Computed values

Task: estimate the HSE06 on r2SCAN geometries result for an O atom (bonded to 2 Ga and 1 Zn; 3.74 Å from the defect) at interstitial H (charge -1; as H on metal; nearest metals Ga at 1.6 Å, In at 2.2 Å, Zn at 2.6 Å, Zn at 2.7 Å and Ga at 3.6 Å) in a-InGaZnO (In:Ga:Zn = 1:1:2) (remark: such values missed their lab check; a learned potential made the glass; usually not the lowest form at this charge; includes a lasting rearrangement of the glass).
Answer: quadrupole coupling C_Q of ¹⁷O 4.26 MHz

Task: estimate the DD-PBE0 on HSE06 geometries result for the Cu_i–Sr_Hf complex in monoclinic HfO2 (charge 0, spin 1/2, about C1 symmetry, nucleus: O with 1 Cu at 1.90 Å, 2 Hf at 2.11 to 2.12 Å and 1 Sr at 2.42 Å, 1.9 Å from the atom with the most spin).
Answer: isotropic ¹⁷O hyperfine coupling a -28.9 MHz, axial ¹⁷O hyperfine coupling b (A∥ = a + 2b) -16.8 MHz, quadrupole coupling eQVzz/h of ¹⁷O 4.70 MHz and net spin on the atom (in its Voronoi cell) 0.094 electrons

Task: estimate the ωB97X-D3(BJ) result for an intermediate of the gas-phase reaction Mo(N(CH3)2)4 + cyclo[NHSiH2NHSiH2] → Mo(NHSiH2NHSiH2N(CH3)2)(N(CH3)2)3 (singlet, with both the old and the new bonds; second reactant: a molecular model of a silazane ring of two Si; surface modeled: silicon nitride).
Answer: total Hirshfeld charge on the first reactant's atoms 0.28 e

Task: estimate the optB88-vdW//rev-vdW-DF2 result for CH2CHCH2(ads) → CH2CHCH(ads) + H(ads) on CoSi2(110) with mixed Co/Si termination (remark: not checked against measurements).
Answer: reaction energy (each species adsorbed separately) -0.17 eV

Q: What does r2SCAN give for the V_O–N_O complex in beta-Ga2O3 (at O sites with 4 Ga neighbors (average 2.01 Å) and 3 Ga neighbors (average 1.87 Å), spin moment 1 μB in the +2 charge state and 0 μB in the +1 charge state, with the +1 charge state in a metastable structure) (remark: such energies were too low in their lab check)?
A: The vertical emission energy if radiative (electron capture at charge +2) is 0.52 eV and the vertical photoionization energy (electron release from charge +1) is 2.56 eV.

Task: estimate the RPBE//r2SCAN+rVV10 result for the etch step (*Ge)(*Si)SiF2 + H(g) → (*Ge)SiHF2 + *Si• (H• breaking the Si-Si back bond; once the site has reacted with 1 F2) on Si0.5Ge0.5(100)-(2×1), with one F on each dimer atom (at a site with one Si that starts bonded to F at 1.59, F at 1.59, Si at 2.34 and Ge at 2.38 Å, whose 2.34 Å bond breaks, 1.22 nm² cell) (remark: not checked against measurements; one random arrangement of the alloy).
Answer: reaction energy (from the separated reactants to the product) -1.32 eV

Task: estimate the ωB97M-V/C-PCM//B3LYP-D4 result for Si–O bond cleavage in Si(OSiH3)(OH)2-OH (SiO2 cluster model) by HF with H3PO4 in aqueous solution (explicit solvation by 3 extra waters, 1 molar etchant in preassociated form, associative channel) (remark: this method missed its lab check).
Answer: Gibbs energy barrier at 25 °C (largest rise from the reactants or any minimum reached first) 64.7 kJ/mol and log10 of the Eyring rate per bond in s⁻¹ (25 °C, 1 mol/L of preassociated etchant) 1.5

Q: What does r2SCAN + harmonic transition-state theory give for F_i diffusion in cubic Pd (space group Fm-3m, #225) (remark: not checked against measurements; run without spin, though r2SCAN would give the crystal moments; most of the impurity would be trapped at vacancies, so a measured diffusivity would be lower)?
A: The log10 of the diffusivity in m²/s (100 °C) is -9.5, the log10 of the diffusivity in m²/s (400 °C) is -8.0, the log10 of the diffusivity in m²/s (800 °C) is -7.3, the activation energy of diffusion (Arrhenius slope at 400 °C) is 0.25 eV and the log10 of the diffusion prefactor D0 in m²/s (400 °C) is -6.1.

Task: estimate the r2SCAN+rVV10 result for a rearranged form of fluorinated α-Al2O3(1-102), with terminal F and bridging F, after replacing 3.3 O per nm² by 2 F each (surface area of 1.22 nm² per cell) (remark: a rebuilt layer, which a real surface needn't reach).
Answer: mean Bader charge before the modification (lifted surface Al bonded to 1 F of the added atoms) 2.62 e, mean Bader charge after the modification (lifted surface Al bonded to 1 F of the added atoms) 2.65 e, mean length of the intact back bonds to F before the modification (lifted surface Al bonded to 1 F of the added atoms) 1.832 Å and mean length of the intact back bonds to F after the modification (lifted surface Al bonded to 1 F of the added atoms) 1.799 Å

Task: estimate the r2SCAN ΔSCF on r2SCAN+rVV10 geometries result for an F atom (bonded to As of the surface) of reacted XeF2 (split into Xe (with no bond to the surface), F (on Ga) and F (on As)) on bare GaAs(110) (coverage 0.74 per nm²) (remark: not checked against measurements; other products may be lower).
Answer: core-level F 1s binding-energy shift (relative to F bonded to Xe in gaseous XeF2) -1.97 eV, initial-state part of the F 1s shift (relative to F bonded to Xe in gaseous XeF2) 0.08 eV and final-state (screening) part of the F 1s shift (relative to F bonded to Xe in gaseous XeF2) -2.05 eV

Task: estimate the TASK on r2SCAN+rVV10 geometries result for a shorted capacitor of polar (Pca21) Hf0.5Zr0.5O2 (001) between W(110) electrodes (8 cation planes thick, ordered alloy, bcc W strained to fit the film, abrupt single-domain model, polarization counted from cubic fluorite, with Mo in place of all the outermost cations and 1 O added for each outermost cation at its top interface, polarized toward the top interface) (remark: the same calculation in HSE06 missed its lab check).
Answer: electron barrier (interface that the polarization points away from) 1.91 eV, electron barrier (interface that the polarization points toward) 2.66 eV, hole barrier (interface that the polarization points away from) 3.45 eV and hole barrier (interface that the polarization points toward) 2.70 eV

Task: estimate the ωB97M-V/SMD//B3LYP-D4 result for B–O bond cleavage in B(OH)2-OSi(OH)3 (a borosilicate glass cluster model) by HF2⁻ in aqueous solution (no further explicit solvent waters, etchant at 1 M, associative pathway) (remark: this method missed its lab check; the change with temperature is unreliable; with so few waters the barrier may be far off).
Answer: Gibbs energy barrier at 80 °C (largest rise from the reactants or any minimum reached first) 55.2 kJ/mol and log10 of the Eyring rate per bond in s⁻¹ (80 °C, 1 mol/L of etchant) 4.7